DFT results

## amorphous InGaZnO4 (cooled at 3 K/ps), O atom (bonded to 1 In, 1 Ga and 1 Zn; 3.76 Å from the defect) at an O vacancy (charge +2; the missing O was bonded to 2 In, 1 Ga and 1 Zn; nearest metals Zn at 2.0 Å, In at 2.4 Å, Ga at 2.6 Å, In at 2.8 Å and Zn at 3.2 Å)
LAK on r2SCAN geometries results
remark: such values missed their lab check; a learned potential made the glass; the sign means little, as η is near 1
oxygen-17 quadrupolar coupling C_Q: -3.28 MHz